DFT results

HSE06 predicts that monoclinic trivanadium tetrasulfide(010) in C2/m, No. 12 (d_slab = 6.4 Å) (remark: not the ground state) has a maximum spin magnetic moment on a single atom of 2.444 μ_B. r²SCAN gives F_Cl in a sheet of OsO2Cl2 (1/8 substitution) (remark: doubtful) a maximum spin magnetic moment on a single atom of 0.531 μ_B. r²SCAN predicts that the (001) surface of ferropseudobrookite (iron dititanate) (d_slab = 20.0 Å) has a maximum spin magnetic moment on a single atom of 3.543 μ_B. HSE06 gives the (11-20) surface of TlCdCrCl6 in P312 (6.5 Å film) a maximum spin magnetic moment on a single atom of 2.790 μ_B. r²SCAN predicts that monoclinic NaRuBi2O6(001) in P21/c, No. 14 (d_slab = 12.0 Å) (remark: not the ground state) has a maximum spin magnetic moment on a single atom of 1.722 μ_B. PBEsol gives Cu_Ni in cubic YbNi4Cd in F-43m, No. 216 (1/16 substitution) a maximum spin magnetic moment on a single atom of 0.199 μ_B. N12 predicts that Se_I (site 2 of 4) in orthorhombic molybdenum triiodide in Pmmn, No. 59 (1/24 substitution) (remark: doubtful: the cell may not be fully relaxed) has a maximum spin magnetic moment on a single atom of 1.888 μ_B. r²SCAN gives neutral Cs_i in monoclinic cesium tetraiodomercurate in P21, No. 4 (28 atoms per supercell) a maximum spin magnetic moment on a single atom of 0.273 μ_B. HSE06 predicts that monoclinic LiCrGe2O6(001) in C2/c, No. 15 (d_slab = 10.2 Å) has a maximum spin magnetic moment on a single atom of 2.535 μ_B. BEEF-vdW predicts that trigonal TiCo2P2(11-20) in P-3m1, No. 164 (d_slab = 3.6 Å) (remark: doubtful: the result may owe much to the strain of another method's geometry) has a maximum spin magnetic moment on a single atom of 1.168 μ_B. r²SCAN gives a (100) surface slab of MnGe4Se5 (ca. 9 Å thick, outermost germanium exchanged for lead) a maximum spin magnetic moment on a single atom of 4.362 μ_B. r²SCAN gives monoclinic La2CoPtO6(010) in P21/c, No. 14 (d_slab = 8.7 Å) a maximum spin magnetic moment on a single atom of 2.741 μ_B. HSE03 predicts that the (11-20) surface of PrAlH6 in R-3m (6.3 Å film) has a maximum spin magnetic moment on a single atom of 1.877 μ_B. TM predicts that Mo_Al in orthorhombic alumina in Pbcn, No. 60 (12.5% Mo doping) (remark: doubtful: differences from other cells or methods may come from unequal k-meshes, smearings or other settings) has a maximum spin magnetic moment on a single atom of 2.427 μ_B. r²SCAN predicts that hexagonal gadolinium indate in P63cm, No. 185 has a maximum spin magnetic moment on a single atom of 6.930 μ_B. r²SCAN gives orthorhombic Ba4Cu4Co2O4SeS3 in Amm2, No. 38 a maximum spin magnetic moment on a single atom of 2.449 μ_B. r²SCAN predicts that monoclinic V3Se4(010) in C2/m, No. 12 (d_slab = 8.3 Å) (remark: not the ground state) has a maximum spin magnetic moment on a single atom of 2.312 μ_B. HSE06 gives tetragonal CaNiO3(100) in I4/mcm, No. 140 (d_slab = 5.0 Å) a maximum spin magnetic moment on a single atom of 0.689 μ_B. TM gives a neutral I interstitial in CsCaI3 in R-3c (30-atom cell) (remark: doubtful: the cell, or its vacuum, may be too small for this result) a maximum spin magnetic moment on a single atom of 0.305 μ_B. r²SCAN gives the (110) surface of FePt5Zn4 in P4/mmm (6.0 Å film) a maximum spin magnetic moment on a single atom of 3.501 μ_B. PBEsol gives the (001) surface of MgMnF4 in C2/c (7.3 Å film) a maximum spin magnetic moment on a single atom of 4.223 μ_B. HISS gives hexagonal vanadium diselenide in P63/mmc, No. 194 a maximum spin magnetic moment on a single atom of 1.763 μ_B. BEEF-vdW gives monoclinic Ba2VO4 in P21/c, No. 14 a maximum spin magnetic moment on a single atom of 0.837 μ_B. r²SCAN gives monoclinic RbEuAsS3 in P21/c, No. 14 a maximum spin magnetic moment on a single atom of 6.879 μ_B. vdW-DF2 gives monoclinic Ni2Ge3O8 in C2/m, No. 12 a maximum spin magnetic moment on a single atom of 1.618 μ_B. r²SCAN+rVV10 predicts that Si_O (6-fold site) in orthorhombic potassium niobate in Amm2, No. 38 (1/18 substitution) (remark: doubtful: differences from other cells or methods may come from unequal k-meshes, smearings or other settings) has a maximum spin magnetic moment on a single atom of 0.699 μ_B. N12 gives rhombohedral InMn2GaO6 in R3, No. 146 a maximum spin magnetic moment on a single atom of 4.167 μ_B. r²SCAN predicts that orthorhombic nickel selenite(100) in Pnma, No. 62 (d_slab = 8.8 Å) (remark: not the ground state) has a maximum spin magnetic moment on a single atom of 1.712 μ_B. r²SCAN predicts that W substituting for Si in Bi2Si3O9 in P63/m (1 in 6) (remark: doubtful: two programs disagree under PBEsol) has a maximum spin magnetic moment on a single atom of 0.928 μ_B. PBEsol gives trigonal SrMnTeO6(11-20) in P312, No. 149 (d_slab = 5.1 Å) a maximum spin magnetic moment on a single atom of 2.166 μ_B. r²SCAN gives a neutral O vacancy in Sr2MoAlO6 in Fm-3m (40-atom cell) (remark: doubtful) a maximum spin magnetic moment on a single atom of 1.262 μ_B. r²SCAN gives orthorhombic Mn2ZrWO8 in Cmmm, No. 65 (remark: not the ground state) a maximum spin magnetic moment on a single atom of 3.469 μ_B.